DFT results

When cyclo[C(CHCH2)CHCHCHCH]* + O* → cyclo[C(CHCH)CHCHCHCH]* + OH* on Ru(0001) is calculated with rev-vdW-DF2, the d_TS(C-H), breaking bond is 1.57 Å, the forming H-O bond distance at the TS is 1.29 Å, the TS imaginary mode frequency with a frozen slab (absolute value) is 1648 cm⁻¹, the net Bader charge of the adsorbate at the transition state is -1.31 e and the zero-point energy correction to the forward activation energy is -0.15 eV.